P-type conduction in monoclinic CsAuSe3 in C2/c was studied in HSE06 + SOC, where its highest power factor over relaxation time (with a coefficient of at least 100 microvolt per K, 300 K) equals 6.0 ×10¹⁰ W/(m K² s).

Within r2SCAN, rhombohedral RbHoO2 in R-3m is found to have a rms displacement along one axis at 298 K (Rb) of 0.104 Å, a rms displacement along one axis at 298 K (Ho) of 0.066 Å and a rms displacement along one axis at 298 K (O) of 0.080 Å.